Calculated properties

DFT (r2SCAN) run on TiNb3Al2C2 (space group P3m1) finished: imaginary part of the dielectric constant due to interband transitions at 3 eV = 18, imaginary part of the dielectric constant due to interband transitions at 5 eV = 15
DFT (r2SCAN) run on Zr2AsN (space group P63/mmc) finished: imaginary part of the dielectric constant due to interband transitions at 3 eV = 20, imaginary part of the dielectric constant due to interband transitions at 5 eV = 7.5
r2SCAN+rVV10 run on SrPdSb (space group I4₁md) finished: imaginary part of the dielectric constant due to interband transitions at 0.5 eV = 28, imaginary part of the dielectric constant due to interband transitions at 0.75 eV = 14, imaginary part of the dielectric constant due to interband transitions at 1 eV = 11, imaginary part of the dielectric constant due to interband transitions at 1.25 eV = 8.1, imaginary part of the dielectric constant due to interband transitions at 1.5 eV = 9.6, imaginary part of the dielectric constant due to interband transitions at 2 eV = 13
DFT (r2SCAN) run on Nb₈Ni₂PdSb₄ (space group I4̄2m) finished: imaginary part of the dielectric constant due to interband transitions at 0.5 eV = 76, imaginary part of the dielectric constant due to interband transitions at 0.75 eV = 54, imaginary part of the dielectric constant due to interband transitions at 1 eV = 38, imaginary part of the dielectric constant due to interband transitions at 1.25 eV = 35, imaginary part of the dielectric constant due to interband transitions at 1.5 eV = 29, imaginary part of the dielectric constant due to interband transitions at 2 eV = 23